layered hexagonal (held flat) GaN with Lu on 16.7% of the cation sites, stress-free, one quasi-random Ga40Lu8N48 cell by r²SCAN+rVV10 → effective coordination number of Ga 3.6, mean bond length of Ga 1.966 Å, effective coordination number of Lu 4.7, mean bond length of Lu 2.192 Å, effective coordination number of N 3.6, mean bond length of N 1.993 Å
atomic H adsorbed on Co/Si-terminated CoSi2(110) by r²SCAN+rVV10//rev-vdW-DF2 (remark: the same calculation in rev-vdW-DF2 missed its lab check) → formation energy (against H2(g)) -0.41 eV
5-atom indium nucleus on the surface of monolayer WSe<sub>2</sub>, no reaction with the surface by rev-vdW-DF2 (remark: the same calculation in r2SCAN+rVV10 missed its lab check; a larger cell may hold a lower, longer shape) → energy of the heaped or upright form less the flat-lying form 0.03 eV
amorphous In-Ga-Zn-O (In:Ga:Zn = 1:1:2), In atom (neighbours O at 2.11, 2.14, 2.16, 2.21, 2.27 and 2.29 Å; nearest metal Zn at 2.85 Å; 3.87 Å from the defect) at interstitial H (charge 0; as H on metal; nearest metals Zn at 1.7 Å, Zn at 2.3 Å, In at 2.7 Å, Ga at 2.7 Å and Zn at 3.0 Å) by HSE06 on r²SCAN geometries (remark: a learned potential made the glass; this method's Ga and In couplings were 30 to 70% too small in two measured radicals; the isotropic part lacks core polarization; this form is never the stable one in HSE06) → isotropic ¹¹⁵In hyperfine coupling -23.1 MHz, principal ¹¹⁵In hyperfine value (smallest in size) -21.7 MHz, principal ¹¹⁵In hyperfine value (middle in size) -23.5 MHz, principal ¹¹⁵In hyperfine value (largest in size) -24.0 MHz
Si dangling bond backed by two C and one N near the nitrided SiO2/4H-SiC(11-20) interface, 0.6 Å into the 4H-SiC from interface 1, total charge 0, reaction: Si-H → bare Si + H on a nearby anion by RPBE (remark: one path at one site in one model; the products have a lower arrangement; the same calculation in HSE06 missed its lab check) → reverse barrier 0.60 eV, reaction energy (final less initial state) 2.05 eV
hydroxylated monoclinic HfO<sub>2</sub>(001) with 7.6×10¹⁴ bridging OH/cm², after adsorbing 1.9×10¹⁴ HCl/cm², 1.05 nm² surface cell by r²SCAN+rVV10 (remark: from a provisional projection) → mean ICOHP of the intact back bonds to Hf before the modification (surface O bonded to 1 H of the added atoms) -6.67 eV, mean ICOHP of the intact back bonds to Hf after the modification (surface O bonded to 1 H of the added atoms) -4.41 eV
oxidative addition Co(CH<sub>2</sub>CHCH<sub>2</sub>)(CO)<sub>2</sub>(g) + HCl(g) → CoH(CH<sub>2</sub>CHCH<sub>2</sub>)Cl(CO)<sub>2</sub>(g) by PBE0-D3(BJ)//ωB97X-D3(BJ) (remark: the same calculation in ωB97M-V missed its lab check on transition metals' reaction enthalpies; a species has a lower, rearranged form; the path may end in a higher isomer of the product) → reaction enthalpy at 298 K -30.2 kJ/mol
tetragonal titanium trialuminide (I4/mmm), isolated [100] wire in vacuum, 0.79 nm in diameter,, D022 structure, 12 atoms per repeat, as Al9Ti3, 300 K, current along the wire by PBEsol on rescaled r²SCAN geometries (remark: not checked against measurements) → ballistic conductance 2.66 G₀, ballistic conductance per cross-sectional area 0.421 ×10¹⁵ S/m², ratio to the bulk's ballistic conductance per area 0.766, ratio to the bulk's conductivity (at the same constant relaxation time) 0.256, share of the ballistic conductance in the majority spin channel 60 %
amorphous In-Zn mixed oxide with a molar In-to-Zn ratio of 1:5, O atom (bonded to 4 Zn at 1.91 to 2.13 Å), pristine structure from quench run 2 by LAK on r²SCAN geometries (remark: such values missed their lab check; a learned potential made the glass) → quadrupole coupling C_Q of ¹⁷O 2.70 MHz
gas-phase dissociative electron attachment e⁻ + AlMe2Br → AlMe2 + Br⁻ by ωB97M-V//ωB97X-D3(BJ) (remark: not checked against measurements) → thermochemical threshold energy at 0 K 1.36 eV
bare W(110) slab, C atom (in C8H13Pt; bonded to H and 2 C, and to 2 W of the surface; one of 2 alike) of reacted Pt(MeCp)Me3 (split into C8H13Pt (on W) and CH3 (on W)), coverage 0.88 × 10¹⁴ cm⁻² by r²SCAN ΔSCF on r²SCAN+rVV10 geometries (remark: its lab check passed, but had no case like this; other products may be lower) → core-level C 1s binding energy (from the Fermi level, calibrated to one measured line) 284.30 eV
gaseous Pd(OAc)2, name: bis(acetato)palladium by ωB97X-D3(BJ) → Pd-O distance (center to ligand) 2.039 Å, smallest O-Pd-O angle 64 degrees, largest O-Pd-O angle 180 degrees
wurtzite-structure GaN with 33.3% of its cation sites occupied by Sc, (0001) film under +2% biaxial strain, one quasirandom Ga<sub>32</sub>Sc<sub>16</sub>N<sub>48</sub> supercell, lowest of the unconstrained polarization-reversal paths found, 48 f.u. reversed by r²SCAN+rVV10 (remark: not checked against measurements) → switching barrier 75.8 meV per formula unit
cubic copper (Fm-3m), complex formed by two interstitial boron atoms, supercell: 108 sites, separation: 1.75 Å, shared host neighbors: 2, Cu neighbors of each B: 6 by r2SCAN meta-GGA (remark: not checked against measurements; the lone B has another site of nearly the same energy; the interaction reaches far, so further shells and periodic images may matter) → binding energy (positive if they attract) 0.363 eV
elementary step RhCl(PF3)2* + B* → Rh(PF3)2* + BCl* on Rh(111) by harmonic transition-state theory on rev-vdW-DF2 (remark: this method missed its lab check on barriers) → log10 of the forward rate constant in s⁻¹ (200 °C, per site at unit coverages) 8.7, log10 of the forward rate constant in s⁻¹ (300 °C, per site at unit coverages) 9.4, log10 of the forward rate constant in s⁻¹ (400 °C, per site at unit coverages) 9.9, log10 of the backward rate constant in s⁻¹ (300 °C, per site at unit coverages) 5.8
gas-phase reaction AsH2(iBu) → AsH2 + iBu by a collision-limit estimate on PBE0-D3(BJ) (remark: not checked against measurements) → log10 of an upper bound on the high-pressure rate constant in s⁻¹ (200 °C) -8.5, log10 of an upper bound on the high-pressure rate constant in s⁻¹ (300 °C) -3.7, log10 of an upper bound on the high-pressure rate constant in s⁻¹ (400 °C) -0.4
gaseous LaF, name: lanthanum monofluoride by r²SCAN-D4//ωB97X-D3(BJ) → adiabatic ionization energy 5.57 eV
polar orthorhombic (Pca21) Hf<sub>0.5</sub>Zr<sub>0.5</sub>O<sub>2</sub> with Ti on 6.25% of the cation sites, in-plane lattice fixed to the polar phase's (111) plane at +1% biaxial strain, most stable orientation of this phase, one Hf<sub>15</sub>Zr<sub>15</sub>Ti<sub>2</sub>O<sub>64</sub> special quasirandom structure by DFT-LDA (remark: not checked against measurements) → energy relative to the polar Pca21 film 0.0 meV per formula unit
HNMe2 adsorbed on bare Si(100), with buckled dimers (p(2×2)), molecular adsorption, coverage 0.85 nm⁻² by ωB97M-V//r²SCAN+rVV10 (remark: the same calculation in r2SCAN+rVV10 missed its lab check) → adsorption energy (negative if bound) -2.15 eV
the gas-phase dissociation GaHI⁻ → GaH⁻ + I by ωB97M-V//ωB97X-D3(BJ) (remark: not checked against measurements) → dissociation energy at 0 K 3.75 eV
O vacancy with added F near the amorphous SiO<sub>2</sub>/amorphous InGaZnO<sub>4</sub> interface (model 2), 1.2 Å deep in a-InGaZnO<sub>4</sub>, measured from interface 1 by HISS (remark: one site in one model; the defect moves or rebonds away from this site; a nearby site is lower; a lower structure may be missing; not checked against measurements) → passivation reaction energy (negative if exothermic) exchanging atoms with F2 molecules (Fermi level at mid-gap of amorphous InGaZnO4) -2.95 eV, passivation reaction energy (negative if exothermic) from HF, releasing 1/2 H2 (Fermi level at mid-gap of amorphous InGaZnO4) 0.09 eV
amorphous In-Ga-Zn-O (In:Ga:Zn = 5:1:3), O atom (neighbours Ga at 1.84 Å (which has 4 O), Zn at 2.00 Å (4 O), In at 2.20 Å (6 O), In at 2.44 Å (6 O)), quenched sample no. 2, free of defects, convolved with a 1 eV broadening function, energies calibrated on the observed peak of ZnO by r²SCAN with half a core hole (remark: not checked against measurements; a learned potential made the glass) → peak cross-section of the O K-edge absorption (1st of 2 peaks) 1.22 Mb, peak cross-section of the O K-edge absorption (2nd of 2 peaks) 1.12 Mb
bare Ru(0001), reaction Hf(NMe2)4 → C8H23HfN4* + H* (by C-H scission; Hf(NMe2)4 = tetrakis(dimethylamido)hafnium) at a full inhibitor layer of trimethoxy(propyl)silane (bound by Si(nPr)(OMe)3 → SiC6H15O3* + ½ H2; 1.9 per nm²), 1.57 nm² cell by r²SCAN+rVV10 → Bader charge of the reacting Ru atom at the transition state 0.05 e, Bader charge of the reacting C atom at the transition state 0.31 e, Bader charge of the reacting H atom at the transition state -0.10 e
amorphous Al<sub>2</sub>O<sub>3</sub> with 7.2 OH/nm², reaction O-H* + AlMe2(OiPr) → O-AlMe(OiPr)* + CH4 (AlMe2(OiPr) = isopropoxodimethylaluminium) at a full inhibitor layer of (dimethylamino)trimethylsilane (bound by SiMe3(NMe2) + H* → SiC3H9* + C2H7N; 2.7 per nm²), less one molecule per cell,, 1.11 nm² supercell, gas pressure 10 Pa by transition-state theory on optB88-vdW//r²SCAN+rVV10 (remark: not checked against measurements; one patch of a glass that a learned potential made; the slab has a lower form; with estimated vibrations) → log10 of the net rate per site in s⁻¹, ignoring competing reactions (150 °C) 4.4, log10 of the net rate per site in s⁻¹, ignoring competing reactions (250 °C) 4.3, log10 of the net rate per site in s⁻¹, ignoring competing reactions (350 °C) 4.3